First-principles data

Within HISS, a (110) slab of Au8Ga2Sb (C2/m) (11.2 Å thin film) is found to have a calculated band gap of 0.00 eV.
O8SiW3 (Immm) was studied in DFT (PBEsol), where its calculated band gap equals 0.00 eV.
BRh4Sc2Zn2 (I4/mmm) was studied in HISS, where its calculated band gap equals 0.00 eV.
Within HISS, a (11-20) slab of CMoTi (R3m) (6.0 Å thin film) is found to have a calculated band gap of 0.00 eV.
Within HSE06 hybrid DFT, a film with its surfaces parallel to the (10-10) planes of CrGeTa (thickness ≈ 12 Å, indices referred to the ordered cell, Nb substituted for the outermost Ta) is found to have a calculated band gap of 0.00 eV.
Within HSEsol, O4PtTi (I41md) is found to have a calculated band gap of 2.26 eV.
Within DFT (PBEsol), Sc4AsTeSe3 (Cm) is found to have a calculated band gap of 0.00 eV.
A (10-10) slab of ScZn2 (P63/mmc) (13.5 Å thin film) was studied in HSE06 hybrid DFT, where its calculated band gap equals 0.00 eV.